## clean (110) surface of tungsten in comparison with amorphous SiO2 bearing 4.1 OH per square nanometer, initial uptake of isopropoxodimethylaluminium after the inhibitor acetic acid (100 Pa; a layer with a one-molecule gap in each cell wherever it stays), under 10 Pa of precursor
transition-state theory on optB88-vdW//r2SCAN+rVV10 (no better than guessing on published processes) results
remark: r2SCAN+rVV10 missed its lab check on sticking probabilities; first steps on ideal surfaces, not a film's selectivity; one patch of a glass that a learned potential made; the reference surface relaxed to a lower form; the slab has a lower form; this approach missed its lab check on selectivity; uptake on W(110) is rough
log10 of the uptake rate ratio of W(110) to SiO2 at 150 °C: -23.7

## MoSi2 (molybdenum disilicide) (I4/mmm), randomly distributed H interstitials, c = 5.8/100 per lattice site
PBEsol results
density ρ: 6.26 g/cm^3
ΔV/V_0 vs. the defect-free crystal with equal site count (uncertainty ≥ 0.5 percentage points): 1.5 %

## cyclo[C(C(CH2)2)CH(O)CHC(CH2)CHCH] adsorbed on Ru(0001)
rev-vdW-DF2 results
net QTAIM charge on the adsorbate: -1.17 e
adsorbate-induced work function change, one adsorbate per 1.59 nm²: -0.67 eV
highest harmonic wavenumber of the adsorbate: 3092 cm⁻¹

## α-quartz silicon dioxide, missing silicon atom adjacent to a missing oxygen atom (VSi–VO), charge 0, atom: O with 1 O at 1.49 Å and 1 Si at 1.70 Å, 1.3 Å from the defect
r2SCAN ΔSCF results
remark: such values missed their lab check; the pair came apart as it relaxed; less sure, as charge may have moved towards the hole
E_B(O 1s) − E_B(O 1s, perfect crystal): 1.00 eV
core-hole screening component of the oxygen 1s XPS chemical shift vs. the defect-free crystal: -0.64 eV

## layered hexagonal AlN co-doped with 16.7 cat% Ca and 16.7 cat% Hf, held flat, zero external stress, random alloy modelled by one Al32Ca8Hf8N48 SQS
HSE06 on r2SCAN+rVV10 geometries results
remark: this method missed its lab check
computed band gap E_g (counting any defect levels): 2.0 eV

## interstitial H in amorphous In-Ga-Zn oxide (In:Ga:Zn = 1:4:1), charge +1, as a hydroxyl whose O is bonded to Ga at 1.87 Å, In at 2.24 Å, Zn at 2.49 Å, with the next O 2.01 Å from H
r2SCAN results
remark: a learned potential made the glass; this method's wavenumbers just missed their lab check
harmonic wavenumber of the O–H stretching mode: 3600 cm⁻¹
O–H bond length: 0.973 Å
QTAIM charge of H: 0.61 e

## gaseous chlorodimethylindium (InMe2Cl), C atom (bonded to 3 H and In; one of 2 alike), free molecule
r2SCAN on r2SCAN+rVV10 geometries results
Bader charge on C in the ground state: -0.35 e
final-state Bader charge of C, including the core-hole charge: -1.19 e

## bare NiO(100) surface, etch step *Ni + *OH + HCl(g) → *Ni-Cl + H2O(g) (HCl turning OH into H2O; once the site has reacted with 1 HCl), lateral cell area of 1.38 nm²
r2SCAN+rVV10 results
remark: no Hubbard U
Ni-Cl separation at the saddle point (bond formed in the reaction): 2.41 Å
O-H separation at the saddle point (bond formed in the reaction): 1.31 Å
Cl-H separation at the saddle point (bond broken in the reaction): 1.49 Å
length of the shortest of 3 scissile O-Ni bonds in the transition-state geometry: 2.22 Å
length of the longest of 3 scissile O-Ni bonds in the transition-state geometry: 2.29 Å
lower bound on the barrier's imaginary frequency along the reaction coordinate at the transition state: 504 cm⁻¹